Simulation summary

β-Si3N4(0001) surface with 6.0 NH2 and 6.0 NH groups per nm², etch step (*N)2(*NH)SiF + HF(g) + HF(g) → (*N)(*NH)SiF2 + *NH + HF(g) (HF breaking the Si-N back bond (to *N), with a second HF as the proton's relay), 1.50 nm² cell; ωB97M-V//r2SCAN+rVV10 (remark: not checked against measurements); overall reaction energy, separated reactants to separated products: 0.09 eV; best-site net reaction energy including product desorption, relative to the separated reactants: -0.24 eV; E(adsorbed products) − E(separated reactants): -0.24 eV
interstitial H in amorphous In-Sn-Zn oxide (In:Sn:Zn = 3:1:2), 145-atom sample no. 6; HSE06 (relaxed in HSE06) (remark: a learned potential made the glass; not checked against measurements; the RPA puts such levels lower in energy); (+1/-1) transition level below the conduction band minimum (most stable site for each charge state, hydride only for charge -1): -1.08 eV; depth of the thermodynamic transition level ε(+1/-1) below the CBM, using the most stable site for each charge: -0.85 eV
CoF2* dissociation to CoF* + F* on the CoSi2(110) surface exposing both Co and Si; RPBE//rev-vdW-DF2; forward activation barrier from the adsorbed reactant: 0.37 eV
α-gallium nitride, pair made of arsenic incorporated on the nitrogen sublattice and fluorine incorporated on the nitrogen sublattice, net spin 0 μB at charge +2 and 1 μB at charge +1, in a metastable form at charge +2; DD-r2SCAN (remark: one charge is never the lowest (negative U); one vibration describes it poorly; from an extrapolated curve; such barriers missed their lab check, and real ones can be far lower); classical electron capture barrier at charge +2 from the configuration coordinate diagram: 0.02 eV; activation barrier for capture of an electron at charge +2, Marcus model: 0.02 eV; non-radiative hole-capture barrier by Marcus theory, starting from charge state +1: 0.26 eV
Al(CH3)3 on CH3-precovered Ru(10-15) (7.4 CH3/nm²), 1.35 nm² cell; optB88-vdW//rev-vdW-DF2 (remark: the same calculation in rev-vdW-DF2 missed its lab check on clean surfaces; a bond is so stretched that an adsorbate may be little more than its pieces; the layer rearranges into a higher form than its reference, and a lower one may exist; an adsorbed state may be short-lived; it may split as it lands); change in adsorbate binding energy from the clean surface (positive = weakened, negative = strengthened): 1.64 eV
antipolar Pbca phase of HfO2 with Sc and P substituted on 3.12% and 3.12% of the cation sites, respectively, stress-free, one quasi-random Hf30ScPO64 cell; PBEsol (remark: not checked against measurements); total energy relative to the ferroelectric orthorhombic phase (Pca21): -4.2 meV per formula unit
gaseous SiCl3(NEt2), name: trichloro(diethylamino)silane; binary-encounter-Bethe (BEB) theory on G0W0 levels//ωB97X-D3(BJ) (remark: not checked against measurements); total ionization cross section at an incident electron energy of 10 eV: 0.0972 Å²; total ionization cross section at an incident electron energy of 12 eV: 0.421 Å²; total ionization cross section at an incident electron energy of 15 eV: 3.04 Å²; total ionization cross section at an incident electron energy of 20 eV: 9.26 Å²; total ionization cross section at an incident electron energy of 30 eV: 18.1 Å²; total ionization cross section at an incident electron energy of 50 eV: 25.2 Å²
amorphous In-Zn oxide (In:Zn = 2:1), Zn atom (bonded to 4 O; 3.67 Å from the defect) at an O vacancy holding two H (charge 0; as two H on metals; the missing O was bonded to 3 In and 1 Zn; nearest metals In at 2.0 Å, In at 2.1 Å, In at 2.4 Å, Zn at 2.7 Å and In at 3.3 Å); r²SCAN (remark: such values missed their lab check; a learned potential made the glass); nuclear quadrupole coupling constant C_Q of ⁶⁷Zn: 23.6 MHz; quadrupole asymmetry parameter η: 0.18
anatase titanium dioxide [I4_1/amd], interstitial iron diffusion, path: the lowest for long-range travel, charge +3; PBEsol (remark: the supercell may bias an open shell's anisotropy; not checked against measurements); lowest eigenvalue of the saddle-point elastic dipole tensor relative to the orientation-averaged ground state (positive for lattice expansion): -6.7 eV; intermediate principal value of the saddle-point elastic dipole tensor relative to the orientation-averaged ground state (positive = expansive): 1.8 eV; max. principal value of the migration dipole tensor, transition state minus orientational average of the ground state (> 0 for expansion): 4.1 eV
rearranged, initially bare monoclinic ZrO2(001) surface at an adsorbed HCl coverage of 2.8 nm⁻², 1.07 nm² cell; r2SCAN+rVV10 (remark: a rebuilt layer, which a real surface needn't reach; from a provisional projection); ICOHP_avg,before of retained O–Zr back bonds for surface O that ends up bonded to 1 added H: -6.40 eV; final-state average ICOHP of the unbroken back bonds to Zr of surface O atoms having 1 added H neighbours: -4.04 eV
wurtzite ZnO [P63mc], Cr on Zn's site, charge +1, spin 3/2, about Cs symmetry, nucleus: Zn with 4 O at 1.95 to 2.03 Å, 3.29 Å from the atom with the most spin, mean of 2 alike; HSE06; ⁶⁷Zn quadrupolar coupling constant CQ: 10.8 MHz; η: 0.21; net spin within the atom's Voronoi cell: 0.004 electrons; local s-channel spin population (PAW-sphere projection): 0.002 electrons; integrated p spin density inside the atomic PAW sphere: 0.002 electrons; d-orbital spin population in the atom's PAW sphere: 0.001 electrons
reaction Ti(NH2)Cp2* → Ti(NH2)(Cp)* + (Cp)* on N/Ti-terminated TiN(100); r2SCAN+rVV10//rev-vdW-DF2 (remark: this method puts whole depositions too far uphill); reaction energy relative to isolated adsorbed species, without coadsorbate interactions: -0.02 eV